Relaxed structures from a DFT study of these cases:
- a 2-atom Re cluster on α-cristobalite SiO2(101) with 4.9 F per nm²
- a single Re adatom on α-cristobalite SiO2(101) with 4.9 F per nm²
- a 3-atom Re cluster on α-cristobalite SiO2(101) with 4.9 F per nm²
- a 4-atom Re cluster on α-cristobalite SiO2(101) with 4.9 F per nm²
- a 5-atom Re cluster on α-cristobalite SiO2(101) with 4.9 F per nm²
- a 6-atom Re cluster on α-cristobalite SiO2(101) with 4.9 F per nm²

They can include metastable forms and reference structures, such as a clean host or a free molecule. Learned potentials proposed many of the starting structures, and made any amorphous part.

A slab (F8H8O56Re5Si32, net moment 3 μB), relaxed in r2SCAN+rVV10 with the first 40 atoms held:
109
Lattice="12.8567 0 0 -2.0524 12.6918 0 0 0 26.7" pbc="T T F"
H 7.08 2.814 2
H 3.353 5.987 2
H -0.375 9.16 2
H 8.755 12.333 2
H 1.73 0.184 2.474
H 10.859 3.357 2.474
H 7.132 6.53 2.474
H 3.405 9.703 2.474
O 5.86 1.102 3.332
O 2.133 4.275 3.332
O 11.262 7.448 3.332
O 7.535 10.621 3.332
Si 6.589 2.542 3.355
Si 2.862 5.715 3.355
Si -0.866 8.888 3.355
Si 8.264 12.061 3.355
Si 2.254 0.294 3.843
O 9.267 0.518 3.774
Si 11.383 3.467 3.843
O 5.539 3.691 3.774
Si 7.656 6.64 3.843
O 1.812 6.864 3.774
Si 3.929 9.813 3.843
O 10.941 10.037 3.774
O 0 2.816 3.898
O 9.129 5.989 3.898
O 5.402 9.162 3.898
O 1.675 12.335 3.898
Si 5.232 0.017 4.345
O 2.383 1.84 4.29
Si 1.505 3.19 4.345
O 11.512 5.013 4.29
Si 10.634 6.363 4.345
O 7.785 8.186 4.29
Si 6.907 9.536 4.345
O 4.058 11.359 4.29
O 7.806 2.578 4.414
O 4.078 5.75 4.414
O 0.351 8.923 4.414
O 9.48 12.096 4.414
Si 9.103 1.718 4.848
Si 5.376 4.892 4.843
Si 1.648 8.064 4.845
Si 10.783 11.24 4.846
O 10.407 2.673 4.865
O 6.68 5.847 4.866
O 2.953 9.018 4.865
O -0.774 12.197 4.863
O 5.26 0.65 5.833
O 1.529 3.816 5.837
O 10.665 6.989 5.835
O 6.93 10.155 5.84
O 8.891 1.129 6.333
O 5.17 4.295 6.325
O 1.44 7.458 6.324
O 10.609 10.647 6.332
Si 4.697 0.351 7.316
O 0.221 2.084 7.287
Si 0.957 3.521 7.318
O 9.365 5.233 7.272
Si 10.094 6.674 7.308
O 5.584 8.435 7.278
Si 6.34 9.863 7.312
O 1.905 11.608 7.278
O 3.649 1.503 7.746
O -0.082 4.681 7.74
O 9.013 7.805 7.719
O 5.311 11.025 7.736
Si 9.493 1.262 7.83
Si 5.772 4.447 7.817
Si 2.035 7.607 7.82
Si -1.667 10.799 7.838
O 10.962 0.607 7.887
O 7.238 3.782 7.898
O 3.497 6.927 7.907
O -0.195 10.154 7.957
O 5.915 6.001 8.234
O 2.201 9.16 8.22
Si 12.463 0.997 8.316
O 9.632 2.811 8.266
Si 8.752 4.152 8.298
Si 5.006 7.325 8.294
Si 1.332 10.51 8.315
O -1.561 12.349 8.266
O 5.9 0.385 8.39
O 2.166 3.549 8.391
O 11.283 6.716 8.395
O 7.541 9.856 8.395
Si 8.876 9.043 8.735
O 8.503 0.483 8.828
Si 3.486 2.723 8.786
O 4.779 3.675 8.821
Si -0.253 5.887 8.803
O 1.037 6.846 8.825
O 10.174 9.962 8.767
Si 5.154 12.23 8.803
F 12.495 1.656 9.74
F 8.798 4.773 9.743
F 5.071 7.916 9.75
F 1.498 11.101 9.759
F 3.311 2.163 10.249
F -0.445 5.301 10.241
F 8.694 8.412 10.203
F 4.949 11.641 10.238
Re 9.819 9.434 12.04
Re -1.251 11.534 11.963
Re 2.105 0.625 12.39
Re 9.318 11.57 12.423
Re -0.878 9.322 12.671

A slab (F8H8O56Re5Si32, net moment 1 μB), relaxed in r2SCAN+rVV10 with the first 40 atoms held:
109
Lattice="12.8567 0 0 -2.0524 12.6918 0 0 0 26.7" pbc="T T F"
H 7.08 2.814 2
H 3.353 5.987 2
H -0.375 9.16 2
H 8.755 12.333 2
H 1.73 0.184 2.474
H 10.859 3.357 2.474
H 7.132 6.53 2.474
H 3.405 9.703 2.474
O 5.86 1.102 3.332
O 2.133 4.275 3.332
O 11.262 7.448 3.332
O 7.535 10.621 3.332
Si 6.589 2.542 3.355
Si 2.862 5.715 3.355
Si -0.866 8.888 3.355
Si 8.264 12.061 3.355
Si 2.254 0.294 3.843
O 9.267 0.518 3.774
Si 11.383 3.467 3.843
O 5.539 3.691 3.774
Si 7.656 6.64 3.843
O 1.812 6.864 3.774
Si 3.929 9.813 3.843
O 10.941 10.037 3.774
O 0 2.816 3.898
O 9.129 5.989 3.898
O 5.402 9.162 3.898
O 1.675 12.335 3.898
Si 5.232 0.017 4.345
O 2.383 1.84 4.29
Si 1.505 3.19 4.345
O 11.512 5.013 4.29
Si 10.634 6.363 4.345
O 7.785 8.186 4.29
Si 6.907 9.536 4.345
O 4.058 11.359 4.29
O 7.806 2.578 4.414
O 4.078 5.75 4.414
O 0.351 8.923 4.414
O 9.48 12.096 4.414
Si 9.103 1.717 4.848
Si 5.374 4.896 4.845
Si 1.643 8.063 4.845
Si 10.776 11.236 4.849
O 10.407 2.675 4.867
O 6.689 5.833 4.867
O 2.946 9.02 4.864
O -0.776 12.194 4.865
O 5.309 0.655 5.828
O 1.555 3.825 5.832
O 10.66 6.979 5.841
O 6.987 10.204 5.81
O 8.902 1.131 6.338
O 5.169 4.305 6.343
O 1.384 7.479 6.33
O 10.585 10.649 6.341
Si 4.777 0.39 7.323
O 0.245 2.135 7.322
Si 1.028 3.542 7.324
O 5.912 8.364 7.294
Si 6.486 9.856 7.307
O 1.883 11.709 7.308
Si 10.195 6.745 7.366
O 9.503 5.288 7.467
O 3.692 7.089 7.472
O 3.827 1.626 7.734
Si 2.227 7.674 7.705
O 5.377 10.965 7.721
Si 9.522 1.248 7.827
O 7.295 3.841 7.838
Si 5.835 4.519 7.79
O 0.024 4.729 7.767
O 9.16 7.888 7.814
Si -1.633 10.814 7.819
O 11.007 0.619 7.866
O -0.165 10.151 7.864
O 2.263 9.235 8.113
O -1.485 12.375 8.214
Si 12.507 0.999 8.299
O 9.642 2.795 8.282
O 5.912 6.019 8.338
O 11.492 6.848 8.344
O 7.715 10.018 8.349
Si 1.341 10.535 8.268
O 5.982 0.341 8.39
O 2.245 3.554 8.38
Si 8.792 4.155 8.361
Si 5.039 7.495 8.415
O 8.571 0.426 8.832
Si 3.557 2.758 8.838
Si -0.089 5.979 8.761
O 1.29 6.866 8.832
Si 8.964 9.129 8.833
Si 5.226 12.16 8.786
O 4.862 3.763 8.92
O 10.284 10.048 8.875
F 12.535 1.561 9.767
F 1.407 11.046 9.753
F 8.738 4.652 9.85
F 3.374 2.105 10.244
F 5.011 11.549 10.218
F -0.218 5.501 10.259
F 8.706 8.58 10.276
Re 4.617 5.426 10.504
Re 4.351 8.001 10.647
Re 2.627 6.496 10.689
Re 5.745 7.063 12.311
Re 4.106 5.549 12.715
F 7.172 7.754 13.309

A slab (F8H8O56Re5Si32, net moment 1 μB), relaxed in r2SCAN+rVV10 with the first 40 atoms held:
109
Lattice="12.8567 0 0 -2.0524 12.6918 0 0 0 26.7" pbc="T T F"
H 7.08 2.814 2
H 3.353 5.987 2
H -0.375 9.16 2
H 8.755 12.333 2
H 1.73 0.184 2.474
H 10.859 3.357 2.474
H 7.132 6.53 2.474
H 3.405 9.703 2.474
O 5.86 1.102 3.332
O 2.133 4.275 3.332
O 11.262 7.448 3.332
O 7.535 10.621 3.332
Si 6.589 2.542 3.355
Si 2.862 5.715 3.355
Si -0.866 8.888 3.355
Si 8.264 12.061 3.355
Si 2.254 0.294 3.843
O 9.267 0.518 3.774
Si 11.383 3.467 3.843
O 5.539 3.691 3.774
Si 7.656 6.64 3.843
O 1.812 6.864 3.774
Si 3.929 9.813 3.843
O 10.941 10.037 3.774
O 0 2.816 3.898
O 9.129 5.989 3.898
O 5.402 9.162 3.898
O 1.675 12.335 3.898
Si 5.232 0.017 4.345
O 2.383 1.84 4.29
Si 1.505 3.19 4.345
O 11.512 5.013 4.29
Si 10.634 6.363 4.345
O 7.785 8.186 4.29
Si 6.907 9.536 4.345
O 4.058 11.359 4.29
O 7.806 2.578 4.414
O 4.078 5.75 4.414
O 0.351 8.923 4.414
O 9.48 12.096 4.414
Si 9.104 1.718 4.845
Si 1.649 8.064 4.849
Si 10.778 11.237 4.845
O 10.407 2.674 4.867
Si 5.375 4.89 4.851
O 6.682 5.842 4.866
O 2.951 9.021 4.864
O -0.775 12.194 4.865
O 5.272 0.643 5.832
O 1.518 3.825 5.83
O 10.677 7.016 5.823
O 6.932 10.174 5.83
O 8.901 1.13 6.332
O 5.184 4.297 6.346
O 1.452 7.472 6.336
O 10.574 10.644 6.328
Si 4.699 0.375 7.313
O 0.202 2.132 7.326
Si 0.942 3.567 7.313
O 9.381 5.302 7.269
Si 10.109 6.75 7.307
O 5.588 8.494 7.298
Si 6.357 9.913 7.317
O 1.884 11.646 7.319
O 3.647 1.553 7.669
O -0.086 4.735 7.722
O 9.052 7.896 7.711
O 5.333 11.095 7.717
Si 9.502 1.282 7.826
Si 5.809 4.5 7.829
Si 2.048 7.637 7.834
Si -1.684 10.806 7.822
O 10.968 0.614 7.905
O 7.279 3.835 7.88
O 3.514 6.975 7.921
O -0.217 10.142 7.903
O 9.674 2.846 8.216
O 5.934 6.061 8.18
O 2.193 9.197 8.228
O -1.53 12.366 8.218
Si 12.476 1 8.315
Si 8.797 4.182 8.257
Si 5.02 7.38 8.323
Si 1.292 10.523 8.314
O 5.891 0.432 8.394
O 2.171 3.603 8.363
O 11.303 6.78 8.387
O 7.567 9.931 8.385
Si 3.464 2.741 8.731
O 8.502 0.542 8.84
O 4.8 3.672 8.821
Si -0.248 5.931 8.802
O 1.046 6.878 8.838
Si 8.879 9.091 8.791
O 10.172 10.048 8.827
Si 5.155 12.28 8.803
F 8.954 4.814 9.725
F 12.526 1.557 9.782
F 5.092 8.007 9.758
F 1.335 11.096 9.776
F 3.332 2.15 10.183
F -0.473 5.323 10.225
F 8.695 8.486 10.222
F 4.947 11.671 10.227
Re 5.262 4.037 11.118
Re 7.329 5.056 11.401
Re 5.089 5.785 12.514
Re 5.348 3.801 13.68
Re 7.32 4.891 13.68

A slab (F8H8O56Re5Si32, net moment 1 μB), relaxed in r2SCAN+rVV10 with the first 40 atoms held:
109
Lattice="12.8567 0 0 -2.0524 12.6918 0 0 0 26.7" pbc="T T F"
H 7.08 2.814 2
H 3.353 5.987 2
H -0.375 9.16 2
H 8.755 12.333 2
H 1.73 0.184 2.474
H 10.859 3.357 2.474
H 7.132 6.53 2.474
H 3.405 9.703 2.474
O 5.86 1.102 3.332
O 2.133 4.275 3.332
O 11.262 7.448 3.332
O 7.535 10.621 3.332
Si 6.589 2.542 3.355
Si 2.862 5.715 3.355
Si -0.866 8.888 3.355
Si 8.264 12.061 3.355
Si 2.254 0.294 3.843
O 9.267 0.518 3.774
Si 11.383 3.467 3.843
O 5.539 3.691 3.774
Si 7.656 6.64 3.843
O 1.812 6.864 3.774
Si 3.929 9.813 3.843
O 10.941 10.037 3.774
O 0 2.816 3.898
O 9.129 5.989 3.898
O 5.402 9.162 3.898
O 1.675 12.335 3.898
Si 5.232 0.017 4.345
O 2.383 1.84 4.29
Si 1.505 3.19 4.345
O 11.512 5.013 4.29
Si 10.634 6.363 4.345
O 7.785 8.186 4.29
Si 6.907 9.536 4.345
O 4.058 11.359 4.29
O 7.806 2.578 4.414
O 4.078 5.75 4.414
O 0.351 8.923 4.414
O 9.48 12.096 4.414
O 10.405 2.667 4.848
Si 5.372 4.89 4.843
Si 1.645 8.062 4.844
Si 10.768 11.238 4.847
Si 9.099 1.706 4.878
O 6.679 5.836 4.867
O 2.954 9.013 4.868
O -0.779 12.19 4.868
O 10.81 7.176 5.742
O 1.564 3.795 5.847
O 6.906 10.127 5.848
O 5.258 0.575 5.87
O 5.13 4.299 6.343
O 1.449 7.427 6.32
O 10.494 10.683 6.341
O 8.892 1.157 6.375
O 9.455 5.454 6.912
O 1.614 11.534 7.082
Si 10.233 6.834 7.197
O 5.899 8.068 7.169
Si 4.624 0.131 7.287
Si 6.343 9.633 7.274
Si 1.225 3.556 7.398
O 7.444 3.958 7.503
O 11.103 0.789 7.646
O 0.591 2.096 7.614
Si 5.919 4.357 7.749
O 9.183 7.936 7.701
O 5.034 10.454 7.709
O 3.689 1.351 7.801
O 9.943 3.082 7.831
Si 2.059 7.642 7.802
Si 11.066 10.782 7.845
Si 9.571 1.441 7.87
Si 8.952 4.315 7.918
O 0.156 4.648 7.887
O 3.548 7.035 7.872
O -0.388 9.985 7.879
O 2.087 9.205 8.163
Si 1.11 10.47 8.19
Si 12.53 0.983 8.306
O 2.595 3.675 8.285
O 11.405 6.696 8.294
Si 5.087 7.225 8.278
O -1.536 12.31 8.313
O 7.492 9.796 8.391
O 3.664 12.511 8.427
O 5.787 5.789 8.452
Si 3.704 2.616 8.768
O 5.229 3.261 8.789
Si -0.155 5.915 8.827
Si 8.847 9.057 8.809
O 1.127 6.878 8.874
O 10.052 10.113 8.897
Si 4.569 11.287 9.024
F 9.06 5.116 9.328
F 1.113 11.176 9.597
F 5.199 7.961 9.664
F 12.308 1.455 9.849
Re 8.375 0.911 9.909
F 3.646 10.391 9.927
O 5.818 11.732 9.893
F 8.674 8.37 10.21
F 3.463 2.205 10.263
F -0.454 5.41 10.284
Re 6.816 2.558 10.385
Re 10.186 2.023 10.916
Re 8.421 3.879 11.285
Re 8.488 1.908 12.429

A slab (F8H8O56Re5Si32, net moment 1 μB), relaxed in r2SCAN+rVV10 with the first 40 atoms held:
109
Lattice="12.8567 0 0 -2.0524 12.6918 0 0 0 26.7" pbc="T T F"
H 7.08 2.814 2
H 3.353 5.987 2
H -0.375 9.16 2
H 8.755 12.333 2
H 1.73 0.184 2.474
H 10.859 3.357 2.474
H 7.132 6.53 2.474
H 3.405 9.703 2.474
O 5.86 1.102 3.332
O 2.133 4.275 3.332
O 11.262 7.448 3.332
O 7.535 10.621 3.332
Si 6.589 2.542 3.355
Si 2.862 5.715 3.355
Si -0.866 8.888 3.355
Si 8.264 12.061 3.355
Si 2.254 0.294 3.843
O 9.267 0.518 3.774
Si 11.383 3.467 3.843
O 5.539 3.691 3.774
Si 7.656 6.64 3.843
O 1.812 6.864 3.774
Si 3.929 9.813 3.843
O 10.941 10.037 3.774
O 0 2.816 3.898
O 9.129 5.989 3.898
O 5.402 9.162 3.898
O 1.675 12.335 3.898
Si 5.232 0.017 4.345
O 2.383 1.84 4.29
Si 1.505 3.19 4.345
O 11.512 5.013 4.29
Si 10.634 6.363 4.345
O 7.785 8.186 4.29
Si 6.907 9.536 4.345
O 4.058 11.359 4.29
O 7.806 2.578 4.414
O 4.078 5.75 4.414
O 0.351 8.923 4.414
O 9.48 12.096 4.414
Si 9.104 1.719 4.845
Si 1.648 8.064 4.849
Si 10.778 11.238 4.844
O 10.407 2.675 4.867
Si 5.375 4.889 4.851
O 6.681 5.843 4.866
O 2.952 9.02 4.865
O -0.775 12.194 4.866
O 5.269 0.643 5.834
O 1.521 3.825 5.831
O 10.672 7.011 5.826
O 6.941 10.178 5.829
O 8.9 1.129 6.332
O 5.184 4.282 6.339
O 1.438 7.476 6.335
O 10.575 10.643 6.327
Si 4.693 0.352 7.31
O 0.19 2.114 7.293
Si 0.935 3.547 7.306
O 9.38 5.293 7.279
Si 10.111 6.74 7.312
O 5.586 8.485 7.266
Si 6.357 9.902 7.31
O 1.897 11.612 7.295
O 3.628 1.512 7.686
O -0.095 4.708 7.73
O 9.055 7.883 7.726
O 5.332 11.082 7.714
Si 9.497 1.275 7.827
Si 5.803 4.489 7.826
Si 2.041 7.623 7.833
Si -1.686 10.804 7.822
O 10.96 0.604 7.916
O 7.274 3.824 7.889
O 3.51 6.967 7.892
O -0.219 10.138 7.906
O 5.928 6.058 8.143
O 9.669 2.837 8.226
O -1.533 12.362 8.223
Si 12.472 0.995 8.304
Si 8.792 4.174 8.263
Si 5.013 7.374 8.292
O 2.181 9.177 8.251
Si 1.293 10.512 8.311
O 5.882 0.408 8.397
O 2.154 3.562 8.37
O 11.307 6.765 8.39
O 7.558 9.91 8.389
Si 3.456 2.713 8.735
O 8.49 0.537 8.837
O 4.792 3.647 8.803
Si -0.248 5.91 8.804
O 1.052 6.848 8.835
Si 8.878 9.085 8.797
O 10.168 10.047 8.824
Si 5.151 12.265 8.8
F 8.938 4.79 9.739
F 5.073 8.035 9.719
F 12.539 1.581 9.76
F 1.344 11.115 9.761
F 3.348 2.15 10.201
F -0.475 5.307 10.229
F 8.708 8.497 10.236
F 4.951 11.657 10.227
Re 5.186 4.162 11.07
Re 7.227 5.254 11.292
Re 4.921 6.084 12.182
Re 7.124 5.472 13.567
Re 5.186 4.33 13.664

A slab (F8H8O56Re5Si32, net moment 3 μB), relaxed in PBEsol with the first 40 atoms held:
109
Lattice="12.8567 0 0 -2.0524 12.6918 0 0 0 26.7" pbc="T T F"
H 7.08 2.814 2
H 3.353 5.987 2
H -0.375 9.16 2
H 8.755 12.333 2
H 1.73 0.184 2.474
H 10.859 3.357 2.474
H 7.132 6.53 2.474
H 3.405 9.703 2.474
O 5.86 1.102 3.332
O 2.133 4.275 3.332
O 11.262 7.448 3.332
O 7.535 10.621 3.332
Si 6.589 2.542 3.355
Si 2.862 5.715 3.355
Si -0.866 8.888 3.355
Si 8.264 12.061 3.355
Si 2.254 0.294 3.843
O 9.267 0.518 3.774
Si 11.383 3.467 3.843
O 5.539 3.691 3.774
Si 7.656 6.64 3.843
O 1.812 6.864 3.774
Si 3.929 9.813 3.843
O 10.941 10.037 3.774
O 0 2.816 3.898
O 9.129 5.989 3.898
O 5.402 9.162 3.898
O 1.675 12.335 3.898
Si 5.232 0.017 4.345
O 2.383 1.84 4.29
Si 1.505 3.19 4.345
O 11.512 5.013 4.29
Si 10.634 6.363 4.345
O 7.785 8.186 4.29
Si 6.907 9.536 4.345
O 4.058 11.359 4.29
O 7.806 2.578 4.414
O 4.078 5.75 4.414
O 0.351 8.923 4.414
O 9.48 12.096 4.414
Si 9.107 1.718 4.858
O 10.413 2.677 4.883
Si 5.379 4.891 4.858
O 6.686 5.848 4.883
Si 1.653 8.066 4.857
O 2.961 9.02 4.882
Si 10.782 11.236 4.862
O -0.769 12.196 4.881
O 5.265 0.641 5.845
O 1.53 3.814 5.847
O 6.936 10.165 5.842
O 10.647 6.982 5.851
O 8.905 1.126 6.353
O 5.173 4.3 6.352
O 1.45 7.479 6.353
O 10.595 10.649 6.361
Si 4.713 0.345 7.341
O 0.242 2.081 7.336
Si 0.987 3.518 7.344
Si 6.391 9.884 7.34
O 1.933 11.591 7.326
O 9.362 5.259 7.357
Si 10.113 6.692 7.353
O 5.68 8.43 7.352
O 3.657 1.501 7.758
O -0.078 4.66 7.782
Si 2.083 7.619 7.844
O 9.066 7.845 7.806
O 5.327 11.028 7.759
O 10.987 0.59 7.923
Si 9.517 1.264 7.853
O 7.254 3.751 7.918
Si 5.787 4.434 7.851
O 3.557 6.949 7.891
O -0.18 10.124 7.939
Si -1.647 10.797 7.864
O 9.671 2.816 8.296
O 5.956 5.984 8.295
O 2.225 9.162 8.303
O -1.5 12.35 8.298
O 5.928 0.409 8.412
Si 12.493 0.983 8.357
O 2.2 3.57 8.415
Si 8.757 4.144 8.36
O 11.342 6.727 8.408
Si 5.057 7.324 8.351
O 7.615 9.951 8.399
Si 1.33 10.506 8.373
Si 3.504 2.706 8.831
Si -0.201 5.897 8.818
Si 8.911 9.091 8.824
Si 5.173 12.236 8.832
O 8.537 0.485 8.872
O 4.806 3.659 8.872
O 1.133 6.784 8.85
O 10.209 10.028 8.872
F 12.516 1.575 9.822
F 8.782 4.712 9.835
F 5.078 7.889 9.826
F 1.415 11.135 9.812
F 3.292 2.13 10.28
F -0.377 5.236 10.286
F 8.602 8.54 10.297
F 4.966 11.649 10.277
Re -0.514 6.952 11.98
Re 10.431 8.099 11.988
Re 1.09 8.399 12.543
Re -0.84 9.648 12.638
Re -1.128 11.772 13.305

A slab (F8H8O56Re5Si32, net moment 3 μB), relaxed in rev-vdW-DF2 with the first 40 atoms held:
109
Lattice="12.8567 0 0 -2.0524 12.6918 0 0 0 26.7" pbc="T T F"
H 7.08 2.814 2
H 3.353 5.987 2
H -0.375 9.16 2
H 8.755 12.333 2
H 1.73 0.184 2.474
H 10.859 3.357 2.474
H 7.132 6.53 2.474
H 3.405 9.703 2.474
O 5.86 1.102 3.332
O 2.133 4.275 3.332
O 11.262 7.448 3.332
O 7.535 10.621 3.332
Si 6.589 2.542 3.355
Si 2.862 5.715 3.355
Si -0.866 8.888 3.355
Si 8.264 12.061 3.355
Si 2.254 0.294 3.843
O 9.267 0.518 3.774
Si 11.383 3.467 3.843
O 5.539 3.691 3.774
Si 7.656 6.64 3.843
O 1.812 6.864 3.774
Si 3.929 9.813 3.843
O 10.941 10.037 3.774
O 0 2.816 3.898
O 9.129 5.989 3.898
O 5.402 9.162 3.898
O 1.675 12.335 3.898
Si 5.232 0.017 4.345
O 2.383 1.84 4.29
Si 1.505 3.19 4.345
O 11.512 5.013 4.29
Si 10.634 6.363 4.345
O 7.785 8.186 4.29
Si 6.907 9.536 4.345
O 4.058 11.359 4.29
O 7.806 2.578 4.414
O 4.078 5.75 4.414
O 0.351 8.923 4.414
O 9.48 12.096 4.414
Si 9.104 1.714 4.864
O 10.415 2.675 4.893
Si 5.377 4.888 4.864
O 6.688 5.847 4.893
Si 1.651 8.063 4.862
O 2.963 9.019 4.892
Si 10.782 11.233 4.87
O -0.767 12.196 4.891
O 5.264 0.657 5.843
O 1.534 3.821 5.847
O 6.931 10.175 5.842
O 10.649 6.991 5.852
O 8.888 1.109 6.355
O 5.161 4.283 6.355
O 1.433 7.462 6.353
O 10.592 10.633 6.367
Si 4.68 0.34 7.326
O 0.217 2.062 7.294
Si 0.956 3.509 7.331
O 9.337 5.244 7.321
Si 10.083 6.689 7.343
O 5.648 8.414 7.316
Si 6.354 9.878 7.329
O 1.906 11.574 7.268
O 3.608 1.488 7.746
O -0.124 4.65 7.749
O 5.278 11.019 7.743
Si 2.063 7.596 7.849
O 9.022 7.839 7.783
O 10.969 0.559 7.931
Si 9.497 1.242 7.86
O 7.239 3.724 7.934
Si 5.769 4.412 7.86
O 3.536 6.914 7.903
Si -1.661 10.776 7.88
O -0.191 10.099 7.972
Si 12.481 0.971 8.34
O 9.666 2.8 8.295
Si 8.751 4.133 8.347
O 5.947 5.969 8.297
Si 5.043 7.31 8.338
O 2.225 9.148 8.296
O -1.507 12.337 8.304
O 5.878 0.394 8.423
O 2.151 3.554 8.429
O 11.294 6.715 8.427
O 7.564 9.942 8.409
Si 1.333 10.499 8.352
Si 3.462 2.688 8.833
Si -0.242 5.872 8.81
O 1.09 6.772 8.846
Si 8.866 9.077 8.821
Si 5.131 12.22 8.832
O 8.499 0.469 8.874
O 4.771 3.64 8.873
O 10.173 10.009 8.872
F 12.516 1.603 9.796
F 8.794 4.731 9.816
F 5.074 7.907 9.808
F 1.476 11.179 9.772
F 3.255 2.093 10.282
F -0.405 5.21 10.275
F 8.571 8.499 10.286
F 4.928 11.614 10.277
Re -0.424 7.003 12.08
Re 10.494 8.121 12.081
Re 1.189 8.533 12.37
Re -0.766 9.783 12.39
Re -1.031 12.017 12.542

A slab (F8H8O56Re5Si32, net moment 1 μB), relaxed in PBEsol with the first 40 atoms held:
109
Lattice="12.8567 0 0 -2.0524 12.6918 0 0 0 26.7" pbc="T T F"
H 7.08 2.814 2
H 3.353 5.987 2
H -0.375 9.16 2
H 8.755 12.333 2
H 1.73 0.184 2.474
H 10.859 3.357 2.474
H 7.132 6.53 2.474
H 3.405 9.703 2.474
O 5.86 1.102 3.332
O 2.133 4.275 3.332
O 11.262 7.448 3.332
O 7.535 10.621 3.332
Si 6.589 2.542 3.355
Si 2.862 5.715 3.355
Si -0.866 8.888 3.355
Si 8.264 12.061 3.355
Si 2.254 0.294 3.843
O 9.267 0.518 3.774
Si 11.383 3.467 3.843
O 5.539 3.691 3.774
Si 7.656 6.64 3.843
O 1.812 6.864 3.774
Si 3.929 9.813 3.843
O 10.941 10.037 3.774
O 0 2.816 3.898
O 9.129 5.989 3.898
O 5.402 9.162 3.898
O 1.675 12.335 3.898
Si 5.232 0.017 4.345
O 2.383 1.84 4.29
Si 1.505 3.19 4.345
O 11.512 5.013 4.29
Si 10.634 6.363 4.345
O 7.785 8.186 4.29
Si 6.907 9.536 4.345
O 4.058 11.359 4.29
O 7.806 2.578 4.414
O 4.078 5.75 4.414
O 0.351 8.923 4.414
O 9.48 12.096 4.414
Si 9.107 1.718 4.857
O 10.414 2.676 4.884
Si 5.377 4.887 4.871
O 6.688 5.842 4.881
Si 1.652 8.064 4.861
O 2.958 9.023 4.881
Si 10.781 11.237 4.857
O -0.768 12.195 4.882
O 5.272 0.634 5.846
O 1.512 3.821 5.841
O 10.677 7.007 5.836
O 6.939 10.176 5.838
O 8.899 1.139 6.356
O 5.19 4.301 6.379
O 1.445 7.48 6.358
O 10.575 10.65 6.351
Si 4.696 0.375 7.335
Si 0.938 3.568 7.333
O 9.377 5.301 7.317
Si 10.113 6.752 7.33
O 5.566 8.501 7.303
Si 6.353 9.915 7.328
O 0.192 2.131 7.363
O 1.873 11.645 7.358
O 3.646 1.567 7.683
O -0.097 4.741 7.74
O 9.048 7.903 7.725
O 5.331 11.109 7.725
O 10.963 0.599 7.946
Si 9.501 1.287 7.858
O 7.278 3.817 7.924
Si 5.812 4.513 7.878
O 3.51 6.963 7.949
Si 2.044 7.641 7.863
O -0.223 10.129 7.949
Si -1.687 10.813 7.855
O 5.961 6.09 8.189
O 9.688 2.849 8.277
Si 8.794 4.181 8.313
O 2.2 9.2 8.281
O -1.52 12.372 8.272
O 5.887 0.444 8.428
Si 12.47 1.002 8.368
O 2.167 3.623 8.391
O 11.303 6.799 8.423
Si 5.013 7.393 8.353
O 7.554 9.935 8.417
Si 1.286 10.526 8.37
Si 3.45 2.738 8.77
Si -0.249 5.932 8.835
Si 8.873 9.092 8.819
Si 5.152 12.281 8.831
O 8.499 0.553 8.886
O 4.791 3.683 8.876
O 1.048 6.882 8.883
O 10.165 10.059 8.87
F 12.512 1.558 9.844
F 8.958 4.813 9.799
F 5.085 8.06 9.783
F 1.329 11.092 9.843
F 3.282 2.135 10.219
F -0.479 5.321 10.265
F 8.687 8.477 10.255
F 4.946 11.663 10.261
Re 5.224 4.228 11.081
Re 7.27 5.26 11.311
Re 4.96 6.065 12.369
Re 5.209 4.178 13.631
Re 7.212 5.231 13.58
